{"formula": "cubic In₄SnSe₃S", "sg": "Pa-3", "xc": "r2SCAN+rVV10", "density [g/cm³]": 5.58, "energy above competing phases [meV/atom]": -9, "cohesive energy [eV/atom]": 3.41}
{"formula": "monoclinic B₂₉C₁₄N₂₉", "sg": "Cm", "xc": "r2SCAN+rVV10", "density [g/cm³]": 2.32, "energy above competing phases [meV/atom]": 32, "cohesive energy [eV/atom]": 7.07}
{"formula": "monoclinic Hf₄Ta₂TlB₈Bi", "sg": "C2/c", "xc": "DFT-r2SCAN", "density [g/cm³]": 12.15, "energy above competing phases [meV/atom]": 77, "cohesive energy [eV/atom]": 6.73, "states at Fermi level [per eV per atom]": 0.17}
{"formula": "monoclinic La₄Si₂PO₈Cl", "sg": "P2₁/m", "xc": "DFT-r2SCAN", "density [g/cm³]": 5.16, "energy above competing phases [meV/atom]": 35, "cohesive energy [eV/atom]": 6.54}
{"formula": "monoclinic CaCu₆HgW₈O₃₂", "sg": "C2", "xc": "r2SCAN+U", "density [g/cm³]": 7.88, "energy above competing phases [meV/atom]": 26}
{"formula": "triclinic Cs₅Ge₃", "sg": "P1", "xc": "DFT-r2SCAN", "density [g/cm³]": 2.94, "energy above competing phases [meV/atom]": 32, "cohesive energy [eV/atom]": 2.09, "states at Fermi level [per eV per atom]": 0.16}
{"formula": "δ′-niobium nitride", "case": "NM calculation", "xc": "DFT-r2SCAN", "density [g/cm³]": 8.33, "cohesive energy [eV/atom]": 6.91, "states at Fermi level [per eV per atom]": 0.173, "observed": "NbN (B1 (NaCl), Fm-3m): density = 8.43 g/cm³; NbN (phase not stated): cohesive energy = 347 kcal/mol"}
{"formula": "orthorhombic TlBiO₃", "sg": "Pca2₁", "xc": "r2SCAN+rVV10", "density [g/cm³]": 9.57, "energy above competing phases [meV/atom]": 44, "cohesive energy [eV/atom]": 3.74}
{"formula": "TlNbO3", "sg": "R3m", "xc": "DFT-r2SCAN", "density [g/cm³]": 8.27, "energy above competing phases [meV/atom]": 63, "cohesive energy [eV/atom]": 5.65}
{"formula": "rhombohedral Ag₇Au₁₁In₂", "sg": "R-3m", "xc": "DFT-r2SCAN", "density [g/cm³]": 14.72, "energy above competing phases [meV/atom]": 45, "cohesive energy [eV/atom]": 3.20, "states at Fermi level [per eV per atom]": 0.28}
{"formula": "orthorhombic Mg₂WMoN₄", "sg": "Pbcm", "xc": "DFT-r2SCAN", "density [g/cm³]": 8.25, "energy above competing phases [meV/atom]": -4, "cohesive energy [eV/atom]": 5.60}
{"formula": "cubic Ba₂ZnTaO₆", "sg": "Fm-3m", "xc": "DFT-r2SCAN", "density [g/cm³]": 7.53, "energy above competing phases [meV/atom]": 82, "cohesive energy [eV/atom]": 5.78, "states at Fermi level [per eV per atom]": 0.49}
{"formula": "monoclinic titanium(IV) carbonate (Ti(CO₃)₂)", "sg": "P2₁/c", "xc": "DFT-r2SCAN", "density [g/cm³]": 2.74, "energy above competing phases [meV/atom]": 48, "cohesive energy [eV/atom]": 6.08}
{"formula": "monoclinic Tl₆Cd₂Br₃Cl₇", "sg": "Pm", "xc": "r2SCAN+rVV10", "density [g/cm³]": 6.27, "energy above competing phases [meV/atom]": 36, "cohesive energy [eV/atom]": 2.87}
{"formula": "orthorhombic ScNiAl₂", "sg": "Cmcm", "xc": "DFT-r2SCAN", "density [g/cm³]": 4.15, "energy above competing phases [meV/atom]": -51, "cohesive energy [eV/atom]": 4.65, "states at Fermi level [per eV per atom]": 0.40}
{"formula": "monoclinic Ta₆Nb₅V₃B₈C₈", "sg": "Cm", "xc": "DFT-r2SCAN", "density [g/cm³]": 10.05, "energy above competing phases [meV/atom]": -2, "cohesive energy [eV/atom]": 7.58, "states at Fermi level [per eV per atom]": 0.19}
{"formula": "tetragonal Ba₅Pt₂Ga₂O₅", "sg": "I4/mmm", "xc": "DFT-PBEsol", "density [g/cm³]": 7.79, "energy above competing phases [meV/atom]": 28, "states at Fermi level [per eV per atom]": 0.14}
{"formula": "rhombohedral KYCd₂S₄", "sg": "R3m", "xc": "r2SCAN+rVV10", "density [g/cm³]": 3.94, "energy above competing phases [meV/atom]": 15, "cohesive energy [eV/atom]": 4.01}
{"formula": "monoclinic HgBe₄Te₅", "sg": "C2", "xc": "DFT-r2SCAN", "density [g/cm³]": 5.86, "energy above competing phases [meV/atom]": 29, "cohesive energy [eV/atom]": 3.08}
{"formula": "tetragonal Ba₃La₂Sc₅O₁₃", "sg": "P4/mmm", "xc": "DFT-r2SCAN", "density [g/cm³]": 5.47, "energy above competing phases [meV/atom]": 9, "cohesive energy [eV/atom]": 6.65, "states at Fermi level [per eV per atom]": 0.07}
{"formula": "LiMn2As", "sg": "P-4m2", "xc": "DFT-r2SCAN", "density [g/cm³]": 5.35, "energy above competing phases [meV/atom]": 346, "cohesive energy [eV/atom]": 2.92, "states at Fermi level [per eV per atom]": 0.43}
{"formula": "IrPd2B", "sg": "Pnma", "xc": "DFT-r2SCAN", "density [g/cm³]": 13.69, "energy above competing phases [meV/atom]": 192, "cohesive energy [eV/atom]": 5.44, "states at Fermi level [per eV per atom]": 0.87}
{"formula": "MnTi2O6", "sg": "C2/m", "xc": "r2SCAN+U", "density [g/cm³]": 4.12, "energy above competing phases [meV/atom]": 35}
{"formula": "ScCoC2", "sg": "Amm2", "xc": "DFT-r2SCAN", "density [g/cm³]": 5.10, "energy above competing phases [meV/atom]": 2, "cohesive energy [eV/atom]": 6.35, "states at Fermi level [per eV per atom]": 0.36}
{"formula": "tetragonal AcVO₄", "sg": "I4₁/amd", "xc": "DFT-r2SCAN", "density [g/cm³]": 5.79, "cohesive energy [eV/atom]": 6.55}
{"formula": "tetragonal ScTiRh₂SbTe", "sg": "P-4m2", "xc": "DFT-r2SCAN", "density [g/cm³]": 7.67, "energy above competing phases [meV/atom]": 17, "cohesive energy [eV/atom]": 5.12}
{"formula": "Tl2CdTe4", "sg": "I-4", "xc": "r2SCAN+rVV10", "density [g/cm³]": 6.81, "cohesive energy [eV/atom]": 2.52}
{"formula": "Ba7Ca16HgBr48", "sg": "Cm", "xc": "r2SCAN0", "density [g/cm³]": 3.54, "energy above competing phases [meV/atom]": 37}
{"formula": "tetragonal La₁₅Pt₄₄B₁₆", "sg": "I4mm", "xc": "DFT-r2SCAN", "density [g/cm³]": 14.33, "energy above competing phases [meV/atom]": 26, "cohesive energy [eV/atom]": 6.39, "states at Fermi level [per eV per atom]": 0.17}
{"formula": "hexagonal Ag₃Ta₄S₈", "sg": "P6₃mc", "xc": "DFT-r2SCAN", "density [g/cm³]": 7.55, "energy above competing phases [meV/atom]": 27, "cohesive energy [eV/atom]": 5.22, "states at Fermi level [per eV per atom]": 0.24}
{"formula": "Pd12GaTe20Cl3", "sg": "P-3m1", "xc": "r2SCAN+rVV10", "density [g/cm³]": 7.02, "energy above competing phases [meV/atom]": 48, "cohesive energy [eV/atom]": 3.49, "states at Fermi level [per eV per atom]": 0.42}
{"formula": "tetragonal CsSc₄Fe₂Te₂", "sg": "P4/mmm", "xc": "DFT-r2SCAN", "density [g/cm³]": 4.64, "energy above competing phases [meV/atom]": 67, "cohesive energy [eV/atom]": 4.07, "states at Fermi level [per eV per atom]": 0.40}